Computed values

compound  system  method  remark  quadrupole coupling C_Q of ⁶⁷Zn [MHz]
a-InGaZnO4  Zn atom (bonded to 4 O at 1.92 to 2.03 Å), quenched structure 5, no defects  LAK on r2SCAN geometries  such values missed their lab check; a learned potential made the glass  15.0